Simulation summary

r2SCAN gives interstitial Cl in In2Mo3O12 (Pbcn) a Cl binding energy (one added atom) of -0.93 eV, a relaxation volume of one Cl interstitial of 6.8 Å3 and a M$_{tot}$(host cell + one Cl atom) − M$_{tot}$(host cell) of 1 Bohr magnetons.

r2SCAN predicts that a Cl interstitial in EuMgPd (Pnma) has a Cl binding energy (one added atom) of 1.26 eV, a relaxation volume of one Cl interstitial of 30.5 Å3 and a M$_{tot}$(host cell + one Cl atom) − M$_{tot}$(host cell) of 0.36 Bohr magnetons.

r2SCAN gives a Cl interstitial in Hf$_{3}$ZrN (Cm) a Cl binding energy (one added atom) of 1.09 eV, a relaxation volume of one Cl interstitial of 13.9 Å3 and a M$_{tot}$(host cell + one Cl atom) − M$_{tot}$(host cell) of 0.00 Bohr magnetons.

r2SCAN gives a Cl interstitial in Hf$_{5}$N$_{4}$ (R$\bar{3}$m) a Cl binding energy (one added atom) of -0.22 eV, a relaxation volume of one Cl interstitial of 11.6 Å3 and a M$_{tot}$(host cell + one Cl atom) − M$_{tot}$(host cell) of 0.00 Bohr magnetons.